First-principles data

At the DFT (r2SCAN) level, NiPdGe (nickel palladium germanide) in P4/nmm, No. 129 shows a theoretical density of 9.75 g/cc, an E_hull (compound itself excluded from the hull) of -45 meV/atom, an E_coh of 4.65 eV/atom and a total density of states (TDOS) at EF of 0.15 per eV per atom. As measured, NiPdGe (P4/nmm) has a density of 9.74 g/cm³ (PbFCl type, X-ray density, X-ray diffraction).

At the r2SCAN+rVV10 level, CdBe4Te5 (cadmium beryllium telluride) in I-4m2, No. 119 shows a theoretical density of 5.31 g/cc, an E_hull (compound itself excluded from the hull) of 34 meV/atom and an E_coh of 3.38 eV/atom.

According to DFT (r2SCAN), Ti2Co5SiB2 in P4/mbm has a theoretical density of 7.16 g/cc, an E_hull (compound itself excluded from the hull) of 58 meV/atom, an E_coh of 5.54 eV/atom and a total density of states (TDOS) at EF of 0.47 per eV per atom.

At the DFT (r2SCAN) level, Fe4Ti2O9 (iron titanium oxide) in P1, No. 1 shows a theoretical density of 5.01 g/cc, an E_hull (compound itself excluded from the hull) of 23 meV/atom and an E_coh of 5.84 eV/atom.

At the optB86b-vdW level, BiGeTe3 in P-31m, No. 162 shows a theoretical density of 6.54 g/cc and an E_hull (compound itself excluded from the hull) of 12 meV/atom.

According to r2SCAN+U, Ga3VO7 in R3m has a theoretical density of 4.73 g/cc and an E_hull (compound itself excluded from the hull) of 22 meV/atom.

According to r2SCAN+U+rVV10, Mn4SiO4(TeO3)Cl2 in P21/m, No. 11 has a theoretical density of 4.22 g/cc and an E_hull (compound itself excluded from the hull) of -2 meV/atom.

According to DFT (r2SCAN), ScMg2Al intermetallic in Pmmm, No. 47 has a theoretical density of 2.44 g/cc, an E_hull (compound itself excluded from the hull) of 39 meV/atom, an E_coh of 2.96 eV/atom and a total density of states (TDOS) at EF of 0.43 per eV per atom.

According to DFT (r2SCAN), Ti4Co4Si7 (titanium cobalt silicide) in I4/mmm, No. 139 has a theoretical density of 5.50 g/cc, an E_hull (compound itself excluded from the hull) of -42 meV/atom, an E_coh of 5.39 eV/atom and a total density of states (TDOS) at EF of 0.42 per eV per atom.

According to DFT (r2SCAN), θ-CuAl2 in I4/mcm, No. 140 has a theoretical density of 4.53 g/cc, an E_hull (compound itself excluded from the hull) of 49 meV/atom, an E_coh of 3.86 eV/atom and a total density of states (TDOS) at EF of 0.32 per eV per atom. Experiment gives it a density of 4.34 g/cm³ (θ, tetragonal).

At the DFT (r2SCAN) level, ordered K0.75Li0.25Pb in Cmcm, No. 63 shows a theoretical density of 5.40 g/cc, an E_hull (compound itself excluded from the hull) of -10 meV/atom and an E_coh of 2.29 eV/atom.

According to DFT (r2SCAN), LiCu3Si (lithium copper silicide) in Cmcm, No. 63 has a theoretical density of 6.50 g/cc, an E_hull (compound itself excluded from the hull) of 32 meV/atom, an E_coh of 3.74 eV/atom and a total density of states (TDOS) at EF of 0.23 per eV per atom.

At the DFT (r2SCAN) level, Fe3Co4Ga in P4/mmm shows a theoretical density of 8.56 g/cc, an E_hull (compound itself excluded from the hull) of 1 meV/atom, an E_coh of 4.71 eV/atom and a total density of states (TDOS) at EF of 0.17 per eV per atom.

At the DFT (r2SCAN) level, ThCr2Si2-type YIr2Si2 shows a theoretical density of 10.73 g/cc, an E_hull (compound itself excluded from the hull) of -95 meV/atom, an E_coh of 6.72 eV/atom and a total density of states (TDOS) at EF of 0.35 per eV per atom.

According to DFT (r2SCAN), Li5IrZn2 intermetallic in Pbam, No. 55 has a theoretical density of 5.13 g/cc, an E_hull (compound itself excluded from the hull) of 28 meV/atom, an E_coh of 2.42 eV/atom and a total density of states (TDOS) at EF of 0.29 per eV per atom.

At the DFT (r2SCAN) level, Ba(OH)Br in Pnma shows a theoretical density of 4.43 g/cc, an E_hull (compound itself excluded from the hull) of -47 meV/atom and an E_coh of 4.35 eV/atom.